Relaxed structures from a DFT study of C on Ge's site at the 90° Shockley partial in Ge (Fd-3m)

They can include metastable forms and reference structures, such as a clean host or a free molecule. Learned potentials proposed many of the starting structures, and made any amorphous part.

The defect in the dipole's cell (CGe575, charge -2), relaxed in r2SCAN:
576
Lattice="19.6666 -19.7399 -0.006 21.9507 19.7399 -0.0039 0 0 16.0607" pbc="T T T"
Ge 17.185 -13.56 0.044
Ge 24.121 -13.537 0.036
Ge 19.497 -12.735 0.035
Ge 26.392 -12.654 0.027
Ge 12.455 -10.284 0.032
Ge 19.463 -10.273 -0.004
Ge 14.794 -9.448 0
Ge 7.8 -6.943 0.046
Ge 10.132 -6.036 0.045
Ge 32.076 6.042 0.041
Ge 34.407 6.95 0.046
Ge 27.416 9.453 -0.004
Ge 29.755 10.29 0.026
Ge 15.827 12.704 0.031
Ge 22.709 12.747 0.032
Ge 18.096 13.566 0.037
Ge 25.021 13.568 0.04
Ge 21.941 -16.845 0.088
Ge 17.287 -16.021 0.081
Ge 10.122 -3.514 0.057
Ge 32.86 -3.151 0.06
Ge 5.274 -2.865 0.095
Ge 36.933 2.875 0.096
Ge 9.034 3.024 0.106
Ge 32.084 3.519 0.057
Ge 4.546 3.745 0.089
Ge 17.99 16.018 0.088
Ge 24.916 16.03 0.079
Ge 20.26 16.867 0.088
Ge 4.929 -0.402 0.227
Ge 39.623 -0.41 0.168
Ge 2.58 0.43 0.168
Ge 37.27 0.415 0.234
Ge 32.665 -0.704 0.474
Ge 9.495 0.642 0.493
Ge 30.337 -0.708 1.473
Ge 11.845 0.658 1.538
Ge 30.031 -3.157 1.59
Ge 27.665 -3.766 1.829
Ge 16.455 -0.406 1.793
Ge 23.398 -0.403 1.849
Ge 25.756 0.421 1.786
Ge 29.779 -10.212 1.939
Ge 25.225 -6.991 1.945
Ge 32.059 -6.996 1.89
Ge 27.522 -6.191 1.92
Ge 20.782 -3.699 1.915
Ge 13.732 -3.625 1.909
Ge 16.137 -2.856 1.905
Ge 23.116 -2.856 1.903
Ge 18.813 0.417 1.854
Ge 19.102 2.869 1.902
Ge 26.075 2.869 1.9
Ge 12.305 3.042 1.871
Ge 28.477 3.632 1.91
Ge 21.435 3.71 1.912
Ge 14.616 3.761 1.889
Ge 14.676 6.203 1.925
Ge 21.545 6.172 1.949
Ge 16.978 7.001 1.947
Ge 10.124 7.112 1.94
Ge 12.413 10.307 1.912
Ge 20.664 -13.56 2.046
Ge 15.991 -12.751 2.046
Ge 22.957 -12.728 2.038
Ge 15.969 -10.276 2.012
Ge 22.92 -10.275 1.995
Ge 18.299 -9.454 2
Ge 11.289 -9.421 2.04
Ge 25.211 -9.432 1.983
Ge 18.334 -6.987 1.961
Ge 11.304 -6.91 2.042
Ge 20.665 -6.161 1.952
Ge 34.353 -6.239 2.042
Ge 13.664 -6.111 1.967
Ge 34.201 -3.816 2.035
Ge 28.547 6.117 1.966
Ge 7.854 6.263 2.044
Ge 30.906 6.916 2.038
Ge 23.875 6.997 1.957
Ge 16.999 9.446 1.983
Ge 30.921 9.428 2.035
Ge 23.909 9.462 1.995
Ge 19.291 10.286 1.996
Ge 26.239 10.278 2.008
Ge 19.248 12.741 2.037
Ge 26.212 12.753 2.043
Ge 21.541 13.572 2.044
Ge 18.479 -16.848 2.095
Ge 20.77 -16.017 2.088
Ge 13.665 -13.598 2.062
Ge 6.586 -6.142 2.059
Ge 6.509 -3.667 2.09
Ge 36.448 -2.89 2.058
Ge 8.828 -2.761 2.1
Ge 33.375 2.736 2.084
Ge 5.685 2.902 2.107
Ge 35.689 3.663 2.088
Ge 7.91 3.83 2.101
Ge 21.428 16.029 2.087
Ge 23.722 16.859 2.093
Ge 1.466 -0.413 2.17
Ge 40.737 0.428 2.168
Ge 36.142 -0.437 2.251
Ge 6.039 0.447 2.255
Ge 8.42 -0.315 2.438
Ge 33.75 0.276 2.417
Ge 12.935 -0.301 3.613
Ge 29.285 0.26 3.588
Ge 30.948 -3.917 3.806
Ge 26.613 -2.871 3.85
Ge 26.887 -0.422 3.762
Ge 15.333 0.428 3.78
Ge 28.637 -7.018 3.931
Ge 30.953 -6.312 3.932
Ge 24.123 -6.144 3.949
Ge 17.287 -3.693 3.92
Ge 24.272 -3.687 3.889
Ge 19.65 -2.87 3.919
Ge 12.566 -2.754 3.91
Ge 19.933 -0.415 3.866
Ge 22.283 0.428 3.864
Ge 29.656 2.728 3.887
Ge 15.671 2.877 3.888
Ge 22.568 2.883 3.917
Ge 17.989 3.7 3.914
Ge 24.929 3.704 3.916
Ge 11.256 3.933 3.901
Ge 11.261 6.337 3.937
Ge 13.567 7.069 3.924
Ge 13.562 9.499 3.931
Ge 19.497 -12.735 4.049
Ge 26.375 -12.686 4.042
Ge 12.454 -10.286 4.046
Ge 19.466 -10.273 4.01
Ge 26.342 -10.252 3.996
Ge 14.794 -9.449 4.016
Ge 21.778 -9.443 3.998
Ge 28.631 -9.436 3.951
Ge 14.825 -6.964 3.978
Ge 21.81 -6.982 3.963
Ge 17.179 -6.16 3.965
Ge 18.093 6.158 3.95
Ge 25.032 6.171 3.96
Ge 20.404 6.996 3.962
Ge 27.386 6.968 3.977
Ge 20.434 9.456 3.999
Ge 27.416 9.453 4.013
Ge 15.865 10.27 3.994
Ge 22.746 10.284 4.008
Ge 29.755 10.29 4.042
Ge 15.834 12.701 4.045
Ge 22.709 12.746 4.046
Ge 18.096 13.571 4.048
Ge 21.935 -16.853 4.103
Ge 17.283 -16.023 4.094
Ge 17.185 -13.561 4.058
Ge 24.107 -13.555 4.051
Ge 7.8 -6.943 4.062
Ge 10.131 -6.036 4.061
Ge 10.122 -3.514 4.073
Ge 33.164 -3.024 4.107
Ge 5.273 -2.865 4.11
Ge 36.927 2.873 4.107
Ge 9.034 3.027 4.12
Ge 32.094 3.501 4.062
Ge 4.538 3.732 4.105
Ge 32.079 6.031 4.052
Ge 34.407 6.947 4.061
Ge 25.021 13.566 4.056
Ge 17.952 16.022 4.074
Ge 24.917 16.029 4.093
Ge 20.234 16.863 4.088
Ge 4.929 -0.403 4.241
Ge 39.614 -0.412 4.176
Ge 2.578 0.425 4.183
Ge 37.258 0.411 4.239
Ge 32.718 -0.644 4.533
Ge 9.494 0.644 4.508
Ge 30.36 -0.663 5.546
Ge 11.845 0.66 5.552
Ge 29.911 -3.046 5.842
Ge 16.456 -0.403 5.811
Ge 25.771 0.413 5.798
Ge 27.534 -6.185 5.938
Ge 20.803 -3.698 5.92
Ge 27.603 -3.747 5.898
Ge 13.735 -3.625 5.926
Ge 16.141 -2.855 5.924
Ge 23.147 -2.86 5.902
Ge 23.411 -0.406 5.86
Ge 18.816 0.416 5.871
Ge 19.102 2.869 5.919
Ge 26.084 2.862 5.912
Ge 12.304 3.045 5.885
Ge 28.491 3.608 5.913
Ge 21.436 3.709 5.93
Ge 14.613 3.769 5.897
Ge 14.671 6.213 5.931
Ge 15.973 -10.272 6.027
Ge 22.918 -10.275 6.012
Ge 29.774 -10.224 5.956
Ge 18.303 -9.451 6.014
Ge 25.209 -9.433 5.999
Ge 32.084 -7.083 5.954
Ge 18.339 -6.985 5.975
Ge 25.234 -6.988 5.961
Ge 20.671 -6.159 5.967
Ge 13.665 -6.111 5.982
Ge 28.553 6.101 5.973
Ge 21.545 6.171 5.966
Ge 30.909 6.909 6.05
Ge 16.977 7.002 5.961
Ge 23.876 6.995 5.974
Ge 10.121 7.102 5.958
Ge 16.996 9.445 5.997
Ge 30.922 9.423 6.048
Ge 23.908 9.461 6.012
Ge 12.429 10.244 5.96
Ge 19.287 10.289 6.008
Ge 26.239 10.274 6.027
Ge 18.475 -16.85 6.109
Ge 20.766 -16.019 6.102
Ge 13.672 -13.589 6.077
Ge 20.662 -13.561 6.062
Ge 15.997 -12.745 6.062
Ge 22.955 -12.73 6.053
Ge 11.289 -9.423 6.055
Ge 11.304 -6.911 6.057
Ge 34.357 -6.247 6.053
Ge 6.585 -6.143 6.075
Ge 34.289 -3.819 6.105
Ge 6.505 -3.668 6.107
Ge 36.511 -2.889 6.111
Ge 8.825 -2.762 6.116
Ge 33.385 2.767 6.114
Ge 5.682 2.897 6.122
Ge 35.699 3.676 6.104
Ge 7.908 3.823 6.117
Ge 7.85 6.255 6.061
Ge 19.248 12.744 6.05
Ge 26.211 12.751 6.06
Ge 21.54 13.573 6.058
Ge 21.415 16.029 6.091
Ge 23.712 16.857 6.102
Ge 1.46 -0.417 6.182
Ge 40.731 0.425 6.178
Ge 36.161 -0.436 6.275
Ge 6.037 0.443 6.271
Ge 8.419 -0.315 6.453
Ge 33.79 0.33 6.468
Ge 12.932 -0.298 7.628
Ge 29.285 0.298 7.638
Ge 26.889 -0.417 7.789
Ge 15.329 0.437 7.794
Ge 30.945 -6.315 7.95
Ge 30.949 -3.916 7.922
Ge 17.303 -3.693 7.933
Ge 24.239 -3.686 7.928
Ge 19.674 -2.872 7.933
Ge 26.557 -2.861 7.904
Ge 12.564 -2.753 7.923
Ge 19.942 -0.415 7.88
Ge 22.295 0.422 7.879
Ge 29.653 2.752 7.924
Ge 15.665 2.889 7.904
Ge 22.575 2.878 7.931
Ge 17.987 3.702 7.928
Ge 24.937 3.697 7.931
Ge 11.255 3.929 7.918
Ge 19.465 -10.273 8.026
Ge 26.34 -10.255 8.011
Ge 14.797 -9.447 8.031
Ge 21.777 -9.444 8.015
Ge 28.629 -9.442 7.967
Ge 14.828 -6.962 7.993
Ge 21.812 -6.983 7.978
Ge 28.632 -7.024 7.953
Ge 17.183 -6.16 7.979
Ge 24.124 -6.145 7.966
Ge 18.089 6.159 7.965
Ge 25.035 6.164 7.975
Ge 11.26 6.331 7.955
Ge 27.394 6.948 7.993
Ge 13.574 7.041 7.953
Ge 20.4 6.998 7.976
Ge 27.42 9.44 8.027
Ge 13.576 9.458 7.971
Ge 20.429 9.459 8.014
Ge 15.867 10.265 8.012
Ge 22.742 10.285 8.023
Ge 21.932 -16.856 8.118
Ge 17.286 -16.022 8.111
Ge 17.186 -13.56 8.074
Ge 24.104 -13.557 8.067
Ge 19.497 -12.735 8.065
Ge 26.372 -12.689 8.057
Ge 12.457 -10.284 8.062
Ge 7.799 -6.947 8.077
Ge 10.131 -6.037 8.075
Ge 10.12 -3.515 8.087
Ge 33.17 -3.014 8.126
Ge 5.264 -2.867 8.125
Ge 36.929 2.875 8.125
Ge 9.033 3.022 8.136
Ge 32.093 3.517 8.088
Ge 4.535 3.73 8.12
Ge 32.08 6.039 8.072
Ge 34.41 6.95 8.077
Ge 29.756 10.285 8.056
Ge 15.835 12.697 8.059
Ge 22.706 12.748 8.062
Ge 18.1 13.568 8.067
Ge 25.018 13.568 8.07
Ge 17.997 16.019 8.117
Ge 24.903 16.029 8.108
Ge 20.265 16.865 8.118
Ge 39.625 -0.413 8.195
Ge 2.572 0.422 8.197
Ge 4.924 -0.405 8.257
Ge 37.274 0.415 8.259
Ge 32.722 -0.635 8.546
Ge 9.493 0.641 8.525
Ge 30.365 -0.664 9.583
Ge 11.844 0.659 9.569
Ge 16.455 -0.403 9.82
Ge 25.776 0.412 9.825
Ge 27.605 -3.746 9.925
Ge 13.735 -3.625 9.936
Ge 16.14 -2.855 9.93
Ge 23.414 -0.406 9.883
Ge 18.815 0.417 9.881
Ge 19.102 2.87 9.931
Ge 26.085 2.86 9.935
Ge 12.304 3.043 9.903
Ge 21.436 3.709 9.94
Ge 14.612 3.769 9.925
Ge 15.974 -10.271 10.043
Ge 22.918 -10.275 10.027
Ge 29.774 -10.223 9.974
Ge 18.304 -9.45 10.03
Ge 25.21 -9.432 10.015
Ge 32.085 -7.084 9.965
Ge 18.34 -6.984 9.991
Ge 25.234 -6.988 9.979
Ge 20.672 -6.159 9.983
Ge 27.534 -6.184 9.96
Ge 13.664 -6.111 9.996
Ge 20.806 -3.697 9.953
Ge 29.914 -3.041 9.952
Ge 23.151 -2.859 9.95
Ge 28.494 3.598 9.956
Ge 28.555 6.095 10.003
Ge 14.67 6.214 9.968
Ge 21.545 6.171 9.977
Ge 16.976 7 9.98
Ge 23.876 6.995 9.985
Ge 10.12 7.102 9.974
Ge 16.996 9.443 10.016
Ge 23.908 9.461 10.024
Ge 12.429 10.244 9.979
Ge 19.286 10.288 10.029
Ge 26.239 10.276 10.035
Ge 18.476 -16.85 10.127
Ge 20.767 -16.019 10.118
Ge 13.673 -13.588 10.094
Ge 20.663 -13.561 10.078
Ge 15.998 -12.744 10.077
Ge 22.956 -12.73 10.069
Ge 11.289 -9.423 10.07
Ge 11.304 -6.911 10.072
Ge 34.358 -6.248 10.065
Ge 6.585 -6.143 10.088
Ge 34.294 -3.82 10.116
Ge 6.505 -3.668 10.119
Ge 36.515 -2.888 10.131
Ge 8.825 -2.762 10.13
Ge 33.386 2.768 10.133
Ge 5.682 2.897 10.137
Ge 35.7 3.677 10.122
Ge 7.907 3.823 10.132
Ge 7.85 6.254 10.076
Ge 30.909 6.91 10.07
Ge 30.922 9.423 10.066
Ge 19.248 12.744 10.071
Ge 26.211 12.752 10.071
Ge 21.54 13.572 10.077
Ge 21.415 16.028 10.129
Ge 23.712 16.857 10.13
Ge 1.461 -0.417 10.202
Ge 40.734 0.426 10.199
Ge 36.167 -0.435 10.287
Ge 6.035 0.443 10.285
Ge 8.416 -0.316 10.469
Ge 33.796 0.33 10.481
Ge 12.934 -0.301 11.643
Ge 29.305 0.238 11.701
Ge 26.896 -0.421 11.817
Ge 15.333 0.428 11.808
Ge 17.287 -3.692 11.945
Ge 19.65 -2.87 11.945
Ge 12.566 -2.755 11.936
Ge 19.933 -0.414 11.893
Ge 22.283 0.428 11.891
Ge 15.67 2.877 11.919
Ge 22.569 2.883 11.945
Ge 17.989 3.7 11.943
Ge 24.93 3.704 11.944
Ge 11.256 3.933 11.935
Ge 19.467 -10.272 12.043
Ge 26.342 -10.252 12.027
Ge 14.795 -9.448 12.046
Ge 21.78 -9.442 12.032
Ge 28.63 -9.435 11.983
Ge 14.826 -6.963 12.007
Ge 21.812 -6.981 11.995
Ge 28.637 -7.017 11.975
Ge 30.953 -6.315 11.966
Ge 17.179 -6.16 11.992
Ge 24.125 -6.143 11.984
Ge 30.954 -3.92 12.037
Ge 24.278 -3.686 11.969
Ge 26.62 -2.867 11.961
Ge 29.661 2.715 11.965
Ge 18.092 6.158 11.981
Ge 25.032 6.17 11.989
Ge 11.26 6.337 11.973
Ge 20.404 6.995 11.99
Ge 27.386 6.967 12.004
Ge 13.565 7.071 11.984
Ge 13.559 9.502 12.014
Ge 20.434 9.456 12.029
Ge 27.416 9.453 12.04
Ge 15.865 10.266 12.029
Ge 22.746 10.284 12.037
Ge 21.934 -16.853 12.133
Ge 17.285 -16.022 12.128
Ge 17.186 -13.559 12.09
Ge 24.107 -13.555 12.082
Ge 19.498 -12.734 12.081
Ge 26.375 -12.686 12.073
Ge 12.455 -10.285 12.077
Ge 7.799 -6.943 12.091
Ge 10.131 -6.036 12.09
Ge 10.122 -3.514 12.101
Ge 33.179 -3.02 12.138
Ge 5.273 -2.865 12.141
Ge 36.929 2.874 12.144
Ge 32.093 3.508 12.11
Ge 4.537 3.732 12.135
Ge 32.079 6.034 12.089
Ge 34.408 6.949 12.093
Ge 29.755 10.29 12.071
Ge 15.836 12.695 12.071
Ge 22.708 12.746 12.077
Ge 18.097 13.571 12.086
Ge 25.021 13.567 12.086
Ge 24.916 16.029 12.125
Ge 20.236 16.862 12.149
Ge 39.62 -0.412 12.215
Ge 2.576 0.424 12.213
Ge 9.034 3.026 12.153
Ge 17.954 16.021 12.161
Ge 4.927 -0.403 12.273
Ge 37.269 0.413 12.279
Ge 9.493 0.643 12.539
Ge 32.73 -0.639 12.554
Ge 11.845 0.658 13.583
Ge 30.396 -0.742 13.665
Ge 16.455 -0.406 13.838
Ge 25.754 0.419 13.832
Ge 16.137 -2.856 13.949
Ge 23.115 -2.856 13.946
Ge 23.397 -0.403 13.893
Ge 18.813 0.417 13.898
Ge 19.102 2.869 13.947
Ge 26.078 2.868 13.946
Ge 12.305 3.042 13.917
Ge 14.616 3.761 13.933
Ge 22.922 -10.273 14.045
Ge 29.776 -10.212 13.991
Ge 18.3 -9.452 14.044
Ge 25.214 -9.429 14.031
Ge 18.335 -6.986 14.005
Ge 25.23 -6.987 13.994
Ge 32.053 -6.989 14.035
Ge 20.665 -6.16 13.996
Ge 27.528 -6.18 13.98
Ge 13.664 -6.111 14.011
Ge 27.686 -3.751 13.998
Ge 20.781 -3.699 13.956
Ge 13.733 -3.625 13.953
Ge 28.48 3.632 13.953
Ge 21.435 3.71 13.957
Ge 28.547 6.118 14.007
Ge 14.675 6.203 13.973
Ge 21.545 6.172 13.994
Ge 16.978 7.001 13.994
Ge 23.876 6.997 14.002
Ge 10.123 7.111 13.992
Ge 16.999 9.446 14.031
Ge 23.909 9.462 14.04
Ge 12.408 10.312 14.031
Ge 19.291 10.286 14.041
Ge 18.479 -16.848 14.142
Ge 20.77 -16.016 14.134
Ge 13.67 -13.592 14.109
Ge 20.665 -13.559 14.094
Ge 15.995 -12.747 14.092
Ge 22.958 -12.727 14.085
Ge 15.971 -10.273 14.057
Ge 11.289 -9.421 14.085
Ge 11.304 -6.91 14.087
Ge 34.357 -6.252 14.073
Ge 6.586 -6.142 14.104
Ge 6.509 -3.667 14.136
Ge 8.828 -2.761 14.145
Ge 35.697 3.672 14.14
Ge 7.91 3.829 14.149
Ge 7.853 6.263 14.093
Ge 30.907 6.916 14.082
Ge 30.921 9.428 14.079
Ge 26.239 10.278 14.053
Ge 19.249 12.741 14.085
Ge 26.212 12.753 14.088
Ge 21.541 13.572 14.092
Ge 21.429 16.029 14.135
Ge 23.722 16.86 14.139
Ge 34.214 -3.836 14.168
Ge 30.064 -3.167 14.221
Ge 36.45 -2.89 14.185
Ge 1.465 -0.413 14.218
Ge 40.736 0.428 14.214
Ge 33.383 2.758 14.155
Ge 5.685 2.902 14.153
Ge 36.159 -0.431 14.311
Ge 6.038 0.446 14.301
Ge 8.419 -0.315 14.484
Ge 33.787 0.314 14.503
Ge 29.257 0.326 15.648
Ge 12.934 -0.3 15.659
Ge 26.87 -0.417 15.817
Ge 15.332 0.429 15.825
Ge 26.533 -2.866 15.934
Ge 19.931 -0.415 15.911
Ge 22.28 0.429 15.908
Ge 15.67 2.878 15.934
Ge 11.256 3.929 15.949
Ge 26.375 -10.209 16.041
Ge 21.774 -9.444 16.045
Ge 28.676 -9.373 15.998
Ge 14.825 -6.963 16.023
Ge 21.805 -6.984 16.009
Ge 28.693 -6.932 15.983
Ge 17.179 -6.161 16.009
Ge 24.114 -6.145 15.995
Ge 30.949 -5.949 15.984
C 30.963 -3.906 15.976
Ge 17.287 -3.694 15.963
Ge 24.218 -3.687 15.957
Ge 19.65 -2.871 15.963
Ge 12.565 -2.755 15.953
Ge 29.641 2.771 15.955
Ge 22.568 2.883 15.961
Ge 17.989 3.7 15.959
Ge 24.928 3.706 15.959
Ge 18.093 6.158 15.996
Ge 25.032 6.172 16.005
Ge 11.262 6.332 15.985
Ge 13.572 7.048 15.983
Ge 20.403 6.996 16.006
Ge 27.387 6.968 16.021
Ge 13.573 9.47 16.001
Ge 20.435 9.456 16.044
Ge 15.867 10.272 16.043
Ge 22.746 10.284 16.053
